Computed values

r²SCAN predicts that Cr2SiB2 (Cmmm) has an average Bader charge of Cr of 0.70 e, an average Bader charge of Si of 0.45 e and an average Bader charge of B of -0.93 e.

r2SCAN+U gives InCrF6 (R-3) an average Bader charge of In of 2.26 e, an average Bader charge of Cr of 2.10 e and an average Bader charge of F of -0.73 e.